{"compound": "orthorhombic ordered Cd0.2Hg0.2Zn0.6Se", "space_group": "Imm2", "method": "r²SCAN", "lowest optical phonon at the zone centre (negative if imaginary) [cm⁻¹]": 24.00, "mean lattice thermal conductivity at 300 K [W/(m K)]": 2.122, "mean lattice thermal conductivity at 300 K with a single isotope of each element [W/(m K)]": 2.161}